formula; space group; system; theory; remark; total magnetization of the cell [μ_B]; largest atomic spin magnetic moment [μ_B]
LiLa2FeO6; R-3; Sc substituting for La, 1 in 8; PBEsol+U; not the ground state; 12; 2.753